DFT results

ωB97M-V/SMD//B3LYP-D4 with no outer waters run on [Pb(NH3)(H2O)5]²⁺(aq), distorted pentagonal pyramidal, singlet finished: Pb–NH3 Wiberg bond index = 0.41, lowest Pb–O(H2O) WBI = 0.15, max Wiberg BO for Pb–aqua bonds = 0.20